At the harmonic transition-state theory on rev-vdW-DF2 level, surface decomposition of SiF$_2$I* to SiF$_2$* + I* on the Si termination of tetragonal-phase WSi$_2$(112) (remark: this method missed its lab check on barriers; the saddle has no imaginary mode on a rigid slab; the surface itself rearranges) shows a log10(k$_1$/s⁻¹), forward step, T = 200 °C of 11.6, a log10(k$_1$/s⁻¹), forward step, T = 300 °C of 11.7, a log10(k$_1$/s⁻¹), forward step, T = 400 °C of 11.7 and a log10 of the reverse reaction rate per site in s⁻¹ at unit coverages and 300 °C of 8.4. At the rev-vdW-DF2 level, the Al(CH$_3$)$_3$F adsorbate on Mo(110) (remark: some starts fell apart, so it may be short-lived) shows a shortest interfacial Al–Mo bond, adsorbate Al to surface Mo of 3.05 Å, a shortest interfacial C–Mo bond, adsorbate C to surface Mo of 2.39 Å, a shortest interfacial H–Mo bond, adsorbate H to surface Mo of 2.08 Å, a shortest interfacial F–Mo bond, adsorbate F to surface Mo of 2.17 Å, a largest Al-C bond length inside the adsorbate of 2.07 Å and a d_C–H of the adsorbed species of 1.15 Å. According to transition-state theory on rev-vdW-DF2//r2SCAN+rVV10, bis(ethylcyclopentadienyl)ruthenium adsorbed on a full inhibitor layer of aniline (bound by aniline + OH* → C6H6N* + H2O; 4.2 per nm²) on non-crystalline HfO$_2$ with 6.7 surface OH groups per square nanometer (1.19 nm² cell, gas at 10 Pa) (remark: not checked against measurements; one patch of a glass that a learned potential made; with estimated vibrations) has a log10 of the fractional coverage of physisorbed or chemisorbed intact molecules in equilibrium with the gas at 250 °C, not counting reactions of -8.6. At the one-shot HSE06 on r2SCAN+rVV10 orbitals and geometries level, a free-standing rutile (P42/mnm) GeO$_2$(001) slab with 7 cation layers (bare) (remark: this method missed its lab check; the k-mesh can miss a band edge) shows a bulk-referenced ionization potential (average of the two surfaces) of 8.14 eV. At the r2SCAN+rVV10 level, the reaction 1/2 Br2(g) → Br(surface) on clean Pt(111) surface after uptake of 3.7 Br atoms/nm² (0.80 nm² cell) (remark: this method missed its lab check; r2SCAN+rVV10's magnetism here may be an artefact) shows a mean energy change of the reaction on going from zero to this coverage of -1.68 eV and an incremental reaction energy, averaged from 1.2 per nm² up to this coverage of -1.64 eV. At the r2SCAN+rVV10 level, the band of the twist of CH2 bonded to C and N (mixed with the rock of CH3 bonded to C; the lower in wavenumber of 2 such; one mode per cell) at the reacting site after the step O-H* + Hf(NEtMe)4 → O-Hf(NEtMe)3* + HNEtMe on silicon (100)-(2×1) surface with one OH group and one hydrogen atom per dimer and the groups lined up on one side of the row (1.2 nm² cell) (remark: not checked against measurements; this method's intensities are noisy on Si and Ge, and weak ones by twofold or more; the product may have lower forms) shows an IR intensity per cell from the dynamic dipole normal to the surface of 0.2 km/mol. At the r2SCAN + Boltzmann transport level, fcc Cu(111) capped with a thin melt-quenched AlN layer (layer of 43 atoms per nm², mean of 2 samples, 89 Å² surface cell) (remark: this method missed its lab check; a learned potential made the layer; a lower electronic state was found but not used) shows a surface diffuseness 1 − p (0 = fully specular) of 0.602 and a thickness-normalized surface resistivity contribution, Δρ·t per surface, thick film of 7.02 μΩ cm nm. According to transition-state theory with Eckart tunneling on PW6B95-D3(BJ)//ωB97X-D3(BJ), the gas-phase abstraction pathway from MoOCl$_3$ + H to MoOCl$_2$ + HCl (remark: not checked against measurements) has a log₁₀[k$_∞$(100 °C)/(cm³ molec⁻¹ s⁻¹)] of -12.4, a log₁₀[k$_∞$(200 °C)/(cm³ molec⁻¹ s⁻¹)] of -12.0, a log₁₀[k$_∞$(300 °C)/(cm³ molec⁻¹ s⁻¹)] of -11.7 and a log₁₀[k$_∞$(400 °C)/(cm³ molec⁻¹ s⁻¹)] of -11.5. At the PBEsol ΔSCF on r2SCAN+rVV10 geometries level, a C atom (in C3H9Si; bonded to 3 H and Si; one of 2 alike) of reacted SiMe4 (split into C3H9Si (on Al and N) and CH3 (on Al)) on AlN(10$\bar{1}$0) (clean surface) (coverage 1.08 per nm²) (remark: not checked against measurements; other products may be lower) shows a core-level C 1s binding-energy shift (relative to C bonded to 3 H and Si in gaseous SiMe4) of -0.76 eV. At the optB88-vdW//rev-vdW-DF2 level, the Zn(C$_2$H$_5$)$_2$Cl* fragmentation step giving Zn(C$_2$H$_5$)Cl* + C$_2$H$_5$* on an Ru(0001) slab (remark: the same calculation in rev-vdW-DF2 missed its lab check; a reactant or product has no intact minimum; further bonds break past the saddle) shows an activation energy (E$_a$) relative to the adsorbed reactant state of 0.03 eV. At the rev-vdW-DF2 level, W(110) with one W atom 4.4 Å below the surface replaced by Br (remark: this method missed its lab check on pure metals) shows a ΔE for host + HBr(g) → host with Br replacing one W + ½ H$_2$(g) + W(s) of 4.70 eV. According to optB88-vdW on rev-vdW-DF2 geometries, an ordered monolayer of the thiol C8H18S (R-SH → RS* + ½ H2, R = octyl) on pristine Rh(111) (5.36 molecules per nm², 1 per cell) (remark: this kind of calculation missed its lab check; such changes were mostly too negative; noisy by about 0.05 eV) has a coating-induced work function change of -1.94 eV. According to r2SCAN on r2SCAN+rVV10 geometries, a surface Zn atom (bonded to 3 O, and to N of the adsorbate; 1.5 Å below the adsorbate-free surface's top heavy atom) beside intact adsorbed Hf(NMe2)4 on clean amorphous InGaZnO$_4$ (coverage 0.86 per nm²) (remark: one small patch, and a learned potential made the glass; partly dissociated, with a bond stretched by over 18%) has a Bader effective charge of zinc in the ground state of 1.23 e and a QTAIM charge of Zn in the presence of the core hole, including the hole's charge of 1.80 e. According to optB88-vdW//rev-vdW-DF2, the CH$_3$N(C)CH* fragmentation step giving CH$_3$NC* + CH* on an Ni(111) slab (remark: the same calculation in rev-vdW-DF2 missed its lab check) has an activation energy (E$_a$) relative to the adsorbed reactant state of 0.42 eV. At the transition-state theory on optB88-vdW//r2SCAN+rVV10 level, the reaction N-H* + BuCHCH2 → N-(BuCHCH2·H)* (BuCHCH2 = 1-hexene) on amorphous Si$_3$N$_4$, surface groups: 4.3 NH$_2$/nm² + 4.3 NH/nm² (1.16 nm² cell, gas at 10 Pa) (remark: r2SCAN+rVV10 missed its lab check on sticking probabilities; its edge-sharing tetrahedra may be unusually reactive; one patch of a glass that a learned potential made; the slab has a lower form) shows a log₁₀ of the net reaction rate per surface site (s⁻¹) at 150 °C, side reactions ignored of -17.0, a log₁₀ of the net reaction rate per surface site (s⁻¹) at 250 °C, side reactions ignored of -14.2, a log₁₀ of the net reaction rate per surface site (s⁻¹) at 350 °C, side reactions ignored of -12.2 and a log₁₀ of the net reaction rate per surface site (s⁻¹) at 450 °C, side reactions ignored of -10.8. At the DFT-PBEsol level, Pca2₁ ZrO$_2$ with 25% Sn on the cation sites (stress-free, one quasi-random Zr24Sn8O64 cell, uniform polarization reversal with the polar and spacer layers swapping roles) (remark: not checked against measurements) shows a ferroelectric switching barrier of 21.0 meV per formula unit, an energy difference between the reversed and initial states at fixed dopant positions of -3.0 meV per formula unit and a ½ΔP on switching, c-axis component of 39.6 μC cm⁻².